Computed values

Calculations on Mn at an interstitial site (Mn_i) in monoclinic diarsenic triselenide (space group P21/c, no. 14) with DD-RSH-CAM yield a nearest-neighbour distance d_NN of Mn (neighbour: Se), charge +2 of 2.68 Å, a nearest-neighbour distance d_NN of Mn (neighbour: Se), charge 0 of 2.66 Å and a nearest-neighbour distance d_NN of Mn (neighbour: Se), charge -3 of 2.55 Å.